DFT results

M-phase (P21/c) HfO2 (010) film with 6 layers of metal ions and vacuum on both sides, biaxially strained by -1.5%, no adsorbates by PBEsol on r²SCAN+rVV10 geometries (remark: not checked against measurements) -> surface energy σ (mean of both faces, relative to the equally strained crystal) 1.46 J m-2, excess energy over the strain-free bulk monoclinic polymorph (P21/c) 401.8 meV per cation, total energy of the uncleaved crystal at matching strain relative to that of undeformed monoclinic bulk (space group P21/c) 14.4 meV per cation, magnitude of the vacuum-level offset between the two faces 0.00 eV
M-phase (P21/c) ZrO2 (001) film with 4 layers of metal ions and vacuum on both sides, per face and per 27 Å² cell: 2 O exchanged, each for 2 F by one-shot HSE06 on r²SCAN+rVV10 orbitals and geometries (remark: not checked against measurements) -> surface energy σ (mean of both faces, relative to the crystal and free HF and H2O at 0 K) -0.97 J m-2, relative energy ΔE with the bulk m-phase (P21/c) and isolated HF and H2O at 0 K as reference states -406.0 meV per cation, formation energy of the F-substituted slab from the clean slab and HF with loss of H2O, per O replaced by 2 F (negative if favourable) -2.026 eV, ΔIP vs. bare film (bulk VBM reference, mean of both surfaces) 1.70 eV
M-phase (P21/c) Hf0.5Zr0.5O2 (100) film with 8 layers of metal ions and vacuum on both sides, Hf/Zr/Hf/Zr plane sequence, bare faces by HSE06 on r²SCAN+rVV10 geometries (remark: not checked against measurements) -> surface energy σ (mean of both faces) 1.71 J m-2, energy with respect to the bulk monoclinic (P21/c) phase 366.9 meV per cation, magnitude of the vacuum-level offset between the two faces 0.00 eV